Within r²SCAN, an In atom (bonded to 6 O at 2.06 to 2.49 Å) in amorphous indium gallium oxide with an atomic In:Ga ratio of 1:1 (melt-quench model no. 7, without defects) (remark: such values missed their lab check, which had only other elements; a learned potential made the glass) is found to have a ¹¹⁵In nuclear quadrupole coupling constant (C_Q) of 342 MHz and a η (EFG) of 0.52.
An In atom (bonded to 6 O; 3.78 Å from the defect) at an O vacancy with one H 3.2 Å away (charge -1; as H on metal; the missing O was bonded to 4 In; the metals nearest to the vacant site are In at 1.8 Å, In at 1.8 Å, In at 2.4 Å, In at 3.8 Å and In at 3.8 Å) in amorphous indium gallium oxide with an atomic In:Ga ratio of 3:1 was studied in r²SCAN (remark: such values missed their lab check, which had only other elements; a learned potential made the glass; metals trap two of the electrons, and in HSE06 such forms are almost never as stable as charge +1), where its ¹¹⁵In nuclear quadrupole coupling constant (C_Q) equals 173 MHz and its η (EFG) equals 0.60.
Within r²SCAN, an In atom (bonded to 6 O; 3.66 Å from the defect) at interstitial H (charge -1; as H on metal; nearest metals In at 1.7 Å, In at 3.1 Å, In at 3.1 Å, In at 3.2 Å and In at 3.5 Å) in amorphous In2O3 (remark: such values missed their lab check, which had only other elements; a learned potential made the glass; usually not the lowest form at this charge; includes a lasting rearrangement of the glass) is found to have a ¹¹⁵In nuclear quadrupole coupling constant (C_Q) of 174 MHz and a η (EFG) of 0.24.
Within HSE06 on r²SCAN geometries, an In atom (bonded to 5 O; 3.80 Å from the defect) at an O vacancy (charge +2; the missing O was bonded to 1 In and 2 Ga; nearest metals Ga at 2.4 Å, In at 2.5 Å, Ga at 2.5 Å, In at 3.1 Å and Ga at 3.6 Å) in amorphous indium gallium oxide with an atomic In:Ga ratio of 1:2 (remark: such values missed their lab check, which had only other elements; a learned potential made the glass; includes a lasting rearrangement of the glass) is found to have a ¹¹⁵In nuclear quadrupole coupling constant (C_Q) of -127 MHz.
An In atom (bonded to 5 O; 3.43 Å from the defect) at interstitial H (charge -1; as a hydroxyl; nearest metals Ga at 2.5 Å, In at 2.7 Å, In at 2.8 Å, In at 3.0 Å and Ga at 3.0 Å) in amorphous oxide with a metal composition of In:Ga:Zn = 2:3:1 was studied in r²SCAN (remark: such values missed their lab check, which had only other elements; a learned potential made the glass; it may ionize in a larger cell; metals trap two of the electrons, and in HSE06 such forms are almost never as stable as charge +1), where its ¹¹⁵In nuclear quadrupole coupling constant (C_Q) equals -210 MHz and its η (EFG) equals 0.66.
An In atom (bonded to 5 O; 2.73 Å from the defect) at interstitial H (charge +1; as a hydroxyl; nearest metals Zn at 2.5 Å, Ga at 2.5 Å, Zn at 2.5 Å, In at 2.7 Å and In at 2.7 Å) in amorphous oxide with a metal composition of In:Ga:Zn = 2:1:2 was studied in LAK on r²SCAN geometries (remark: such values missed their lab check, which had only other elements; a learned potential made the glass; includes a lasting rearrangement of the glass), where its ¹¹⁵In nuclear quadrupole coupling constant (C_Q) equals 147 MHz.
An In atom (bonded to 6 O at 2.17 to 2.45 Å) in amorphous In-Zn oxide (In:Zn = 1:1) (defect-free, quenched sample 5) was studied in HSE06 on r²SCAN geometries (remark: such values missed their lab check, which had only other elements; a learned potential made the glass), where its ¹¹⁵In nuclear quadrupole coupling constant (C_Q) equals -127 MHz.
Within HSE06 on r²SCAN geometries, an In atom (bonded to 5 O; 3.92 Å from the defect) at an O vacancy holding two H (charge +2; as one H on metal and a hydroxyl; the missing O was bonded to 1 In and 2 Ga; nearest metals Ga at 1.9 Å, Ga at 2.2 Å, In at 2.8 Å, In at 3.4 Å and In at 3.5 Å) in amorphous oxide with a metal composition of In:Ga:Zn = 3:1:1 (remark: such values missed their lab check, which had only other elements; a learned potential made the glass; the sign means little, as η is near 1) is found to have a ¹¹⁵In nuclear quadrupole coupling constant (C_Q) of 245 MHz.
An In atom (bonded to 6 O; 3.44 Å from the defect) at an O vacancy holding two H (charge +2; as one H on metal and a hydroxyl; the missing O was bonded to 2 In and 1 Ga; nearest metals In at 2.0 Å, In at 2.1 Å, Ga at 2.8 Å, Ga at 3.0 Å and Ga at 3.4 Å) in amorphous oxide with a metal composition of In:Ga:Zn = 3:2:1 was studied in HSE06 on r²SCAN geometries (remark: such values missed their lab check, which had only other elements; a learned potential made the glass; the sign means little, as η is near 1), where its ¹¹⁵In nuclear quadrupole coupling constant (C_Q) equals -301 MHz.
An In atom (with a share of the trapped electrons; neighbours O at 2.10, 2.17 and 2.21 Å; nearest metal In at 2.82 Å; 3.06 Å from the defect) at interstitial H (charge -1; as a hydroxyl; nearest metals In at 2.6 Å, In at 2.8 Å, In at 2.8 Å, In at 2.8 Å and In at 2.8 Å) in amorphous indium zinc oxide with an atomic In:Zn ratio of 5:1 was studied in r²SCAN (remark: such values missed their lab check, which had only other elements; a learned potential made the glass; it may ionize in a larger cell; metals trap two of the electrons, and in HSE06 such forms are almost never as stable as charge +1; includes a lasting rearrangement of the glass; the sign means little, as η is near 1), where its ¹¹⁵In nuclear quadrupole coupling constant (C_Q) equals 385 MHz and its η (EFG) equals 0.94.
Within r²SCAN, an In atom (bonded to 5 O at 2.07 to 2.20 Å) in amorphous indium zinc oxide with an atomic In:Zn ratio of 1:2 (melt-quench model no. 4, without defects) (remark: such values missed their lab check, which had only other elements; a learned potential made the glass) is found to have a ¹¹⁵In nuclear quadrupole coupling constant (C_Q) of -212 MHz and a η (EFG) of 0.46.
Within HSE06 on r²SCAN geometries, an In atom (bonded to 6 O at 2.10 to 2.30 Å) in amorphous indium zinc oxide with an atomic In:Zn ratio of 1:3 (melt-quench model no. 5, without defects) (remark: such values missed their lab check, which had only other elements; a learned potential made the glass) is found to have a ¹¹⁵In nuclear quadrupole coupling constant (C_Q) of 159 MHz.